Calculated properties

## N3NbTiZr [C2/c, #15], neutral Zr antisite on the Nb site, 36-atom host supercell, chemical potentials taken from the elemental phases
vdW-DF2 results
remark: doubtful: it includes the strain energy of another functional's geometry
E_f: -1.2 eV

## AgAl2LiSe4 [I-42m, #121], neutral Al monovacancy, 40-atom host supercell, chemical potentials taken from the elemental phases
DFT-HSE06 results
remark: doubtful: it includes the strain energy of another functional's geometry
E_f: 6.0 eV

## AlIn3P2Sb2 [Amm2, #38], neutral P antisite on the Sb site (next to 2 Al and 2 In), 32-atom host supercell, chemical potentials taken from the elemental phases
DFT-HSE06 results
E_f: -0.2 eV

## FePt3 [P63/mmc, #194], neutral H interstitial, 24-site supercell, μ_Pt at the Pt-rich limit
r2SCAN+rVV10 results
remark: doubtful: it includes the strain energy of another functional's geometry
E_f: 0.5 eV

## Al3As6GaIn2 [P31m, #157], neutral In antisite on the Al site, 36-atom host supercell, chemical potentials taken from the elemental phases
DFT (LDA) results
remark: doubtful: it includes the strain energy of another functional's geometry
E_f: 0.4 eV

## CdF6Os [R-3, #148], neutral Cd monovacancy, 32-atom host supercell, chemical potentials taken from the elemental phases
SevenNet-0 (machine-learned potential) results
E_f: 2.5 eV

## Mo2PtRh [P4/mmm, #123], neutral Rh antisite on the Mo site, 32-atom host supercell, chemical potentials taken from the elemental phases
DFT-HSE06 results
remark: doubtful: it includes the strain energy of another functional's geometry
E_f: 0.3 eV

## Al3Au4GeSr2 [P-4m2, #115], neutral Al antisite on the Ge site, 40-atom host supercell, chemical potentials taken from the elemental phases
AM05 results
remark: doubtful: it includes the strain energy of another functional's geometry
E_f: -0.4 eV

## Ti4PdS8 [I-4m2], neutral S vacancy (3-fold site), 26-atom cell, from the pure elements
r2SCAN+SOC results
E_f: 2.3 eV

## In2Pd9Y [P4/mmm, #123], neutral O interstitial, 24-atom host supercell, chemical potentials taken from the elemental phases
DFT-r2SCAN results
E_f: -0.8 eV

## Au8BaNi4 [I4/mmm, #139], neutral Ni self-interstitial, 26-atom host supercell, chemical potentials taken from the elemental phases
MACE-MPA-0 (machine-learned potential) results
E_f: 2.0 eV

## Al6Ga2Ru [P31m, #157], neutral Ga monovacancy, 27-atom host supercell, chemical potentials taken from the elemental phases
PET-MAD-S 1.6 (machine-learned potential) results
E_f: 0.9 eV

## Al2N8Sn3Zn3 [P-4, #81], neutral Al monovacancy (site 2 of 2), 32-atom host supercell, chemical potentials taken from the elemental phases
DFT-r2SCAN results
remark: doubtful: the cell, or its vacuum, may be too small for this result
E_f: 8.9 eV

## In5AlAs3Sb3 [Amm2], neutral In vacancy (5-fold site), 24-atom cell, from the pure elements
DFT-PBEsol results
remark: doubtful
E_f: 0.6 eV

## Al4CaMg8 [C2/m, #12], neutral Mg antisite on the Al site, 26-atom host supercell, chemical potentials taken from the elemental phases
DFT (LDA) results
remark: doubtful: it includes the strain energy of another functional's geometry
E_f: 0.1 eV

## In3Ga3AlSb7 [Cm], neutral In interstitial, 42-atom cell, from the pure elements
r2SCAN+D3(BJ) results
remark: doubtful
E_f: 1.8 eV

## Al4MoTi [I-4m2, #119], neutral Mo monovacancy, 48-atom host supercell, chemical potentials taken from the elemental phases
DFT-r2SCAN results
E_f: 0.5 eV

## Al2CuY [C2/m, #12], neutral O interstitial, 36-atom host supercell, chemical potentials taken from the elemental phases
DFT (LDA) results
remark: doubtful: it includes the strain energy of another functional's geometry
E_f: -4.3 eV

## Ga4W [Im-3m, #229], neutral W monovacancy, 40-site supercell, μ_W at the W-rich limit
DFT-HSE06 results
remark: doubtful: it includes the strain energy of another functional's geometry
E_f: 4.8 eV

## TaMo7 [P4/mmm], neutral Mo vacancy (site 3 of 4), 32-atom cell, Ta-rich
PET-MAD-S 1.6 (machine-learned potential) results
E_f: 3.0 eV

## Al2CNSc6 [Fm-3m, #225], neutral Al monovacancy, 40-atom host supercell, chemical potentials taken from the elemental phases
DFT-HSE06 results
remark: doubtful: it includes the strain energy of another functional's geometry
E_f: 4.5 eV

## HfVS2Se2, neutral V vacancy in a sheet, 36-atom cell, from the pure elements
optPBE-vdW results
remark: doubtful: it includes the strain energy of another functional's geometry
E_f: 3.8 eV

## P4Pd4Zr3 [Immm, #71], neutral P monovacancy (8-fold site), 33-atom host supercell, chemical potentials taken from the elemental phases
PET-OMat-S (machine-learned potential) results
E_f: 2.1 eV

## Ge3HfPRh6 [P-6m2, #187], neutral Rh monovacancy (11-fold site), 33-atom host supercell, chemical potentials taken from the elemental phases
PET-OMAD-S (machine-learned potential) results
E_f: 1.4 eV

## In3GaSb4 [P-4m2], neutral Sb interstitial, 32-atom cell, from the pure elements
PET-MAD-S 1.6 (machine-learned potential) results
E_f: 3.1 eV

## MgMnTeO6 [P312], neutral Te interstitial, 27-atom cell, from the pure elements
DFT-PBEsol results
remark: not the ground state
E_f: 3.9 eV

## Ga3InPt4Y2 [P-4m2, #115], neutral Pt monovacancy (site 3 of 3), 30-atom host supercell, chemical potentials taken from the elemental phases
DFT-PBEsol results
E_f: 1.8 eV

## AlGe2LaTi [I-4m2, #119], neutral Ti monovacancy, 25-atom host supercell, chemical potentials taken from the elemental phases
r2SCAN+SOC results
remark: doubtful: it includes the strain energy of another functional's geometry
E_f: 1.2 eV

## Pt3Se5Te5V2 [P1, #1], neutral Te self-interstitial, 30-atom host supercell, chemical potentials taken from the elemental phases
rVV10 results
E_f: 2.8 eV

## Al2Hf2Pt [P4/mbm, #127], neutral Hf antisite on the Pt site, 40-atom host supercell, chemical potentials taken from the elemental phases
DFT-HSE06 results
remark: doubtful: it includes the strain energy of another functional's geometry
E_f: 5.2 eV

## Mg2Ni3Si [R-3m], neutral Mg-on-Ni antisite, 24-atom cell, from the pure elements
DFT (LDA) results
E_f: 2.0 eV

## LiO6Sc2Ta [R3, #146], neutral Sc monovacancy (site 2 of 2), 70-atom host supercell, chemical potentials taken from the elemental phases
DFT-PBEsol results
remark: doubtful
E_f: 13.9 eV